First-principles data

hybrid DFT (HSE06) gives Cd3Zn3TeS3Se2 (Cm) a crystal density of 5.029 g/cm^3, a mean distance to the closest neighbouring atom of 2.452 angstrom, a unit-cell parameter a of 18.07 angstrom, a unit-cell parameter b of 4.145 angstrom, a c-axis lattice parameter of 8.293 angstrom and a cell angle beta (conventional cell) of 103.4 °.

DFT-PBEsol gives La7NdRh2Ag6 (Fmm2) a crystal density of 7.835 g/cm^3, a mean distance to the closest neighbouring atom of 2.933 angstrom, a mean nearest-neighbour distance of La of 2.998 angstrom and a mean nearest-neighbour distance of Nd of 2.816 angstrom.

DFT (r2SCAN) gives InGaAl8P8Sb2 (C2) a crystal density of 3.292 g/cm^3, a mean distance to the closest neighbouring atom of 2.417 angstrom, a unit-cell parameter a of 5.652 angstrom, a unit-cell parameter b of 28.16 angstrom, a c-axis lattice parameter of 5.651 angstrom and a cell angle beta (conventional cell) of 90.14 °.

HSE06+D3 predicts that La2Bi2O4I3Br (I4mm) has a crystal density of 6.709 g/cm^3, a mean distance to the closest neighbouring atom of 2.689 angstrom, a unit-cell parameter a of 5.705 angstrom, a c-axis lattice parameter of 18.56 angstrom, an I–neighbour distance averaged over the 17 closest atoms of 3.886 angstrom and a Br–neighbour distance averaged over the 17 closest atoms of 3.802 angstrom.